Computed values

[r2SCAN+rVV10] a-MgSiO3, reaction Mg-O + H2 → Mg-H + H-O of one molecule with one Mg-O bond, at one 2.03 Å bond picked as typical, with the attacked Mg bonded to 5 O, and the leaving O to 1 Si and 2 Mg at angles of 121° and 124° to the bond (remark: this method missed its lab check on reaction energies; a learned potential made the glass; other bonds change too; the search is unsure in glasses with a metal): free energy of reaction (each gas at 1 bar, 25 °C) = 2.64 eV, free energy of reaction (each gas at 1 bar, 400 °C) = 3.14 eV, free energy of reaction (each gas at 1 bar, 900 °C) = 3.82 eV
[r2SCAN+rVV10] a-Zr2Al2O7, reaction Zr-O + HCl → Zr-Cl + H-O of one molecule with one Zr-O bond, at one 2.06 Å bond picked for a low transition state, with the attacked Zr bonded to 7 O, and the leaving O to 1 Al and 2 Zr at angles of 101° and 137° to the bond (remark: this method missed its lab check on reaction energies; a learned potential made the glass; other bonds change too; the search is unsure in glasses with a metal; the molecule falls apart with no barrier; the attacked bond doesn't fully break): free energy of reaction (each gas at 1 bar, 25 °C) = 0.47 eV, free energy of reaction (each gas at 1 bar, 400 °C) = 1.08 eV, free energy of reaction (each gas at 1 bar, 900 °C) = 1.88 eV
[r2SCAN+rVV10] hybrid organosilica glass (SiCOH) with CH2 substituted for one in four bridging oxygens (simulation cell Si32C16O48H32), reaction Si-C + CH3OH → Si-OCH3 + H-C of one molecule with one Si-C bond, at one 1.86 Å bond picked as typical, with the attacked Si bonded to 2 O and 2 C, and the leaving C to 2 H and 2 Si at angles of 108°, 110° and 118° to the bond (remark: this method missed its lab check on reaction energies; the glass is a bond-switching model): free energy of reaction (each gas at 1 bar, 25 °C) = 0.12 eV, free energy of reaction (each gas at 1 bar, 400 °C) = 0.75 eV, free energy of reaction (each gas at 1 bar, 900 °C) = 1.55 eV
[r2SCAN+rVV10] a-CaMgSi2O6, reaction Mg-O + HF → Mg-F + H-O of one molecule with one Mg-O bond, at one 2 Å bond picked for a low transition state, with the attacked Mg bonded to 5 O, and the leaving O to 1 Si, 2 Mg and 1 Ca at angles of 93°, 113° and 118° to the bond (remark: this method missed its lab check on reaction energies; a learned potential made the glass; other bonds change too; the search is unsure in glasses with a metal; the molecule splits at another bond first; the attacked bond doesn't fully break): free energy of reaction (each gas at 1 bar, 25 °C) = -1.02 eV, free energy of reaction (each gas at 1 bar, 400 °C) = -0.43 eV, free energy of reaction (each gas at 1 bar, 900 °C) = 0.33 eV
[r2SCAN+rVV10] a-ZrO2, reaction Zr-O + H2S → Zr-SH + H-O of one molecule with one Zr-O bond, at one 2.01 Å bond picked for a low transition state, with the attacked Zr bonded to 6 O, and the leaving O to 3 Zr at angles of 99° and 151° to the bond (remark: this method missed its lab check on reaction energies; a learned potential made the glass; other bonds change too; the search is unsure in glasses with a metal; the attacked bond doesn't fully break): free energy of reaction (each gas at 1 bar, 25 °C) = 0.99 eV, free energy of reaction (each gas at 1 bar, 400 °C) = 1.67 eV, free energy of reaction (each gas at 1 bar, 900 °C) = 2.53 eV